Sr(La) in rhombohedral lanthanum aluminium oxide (ground-state configuration in each charge state) was studied in DFT-HSE06 (remark: rough, as the host's stress is far from linear; not checked against measurements), where its pressure coefficient of the transition level's height above the valence band (0/-1) equals -2 meV/GPa and its pressure coefficient of the transition level's depth below the conduction band (0/-1) equals -7 meV/GPa.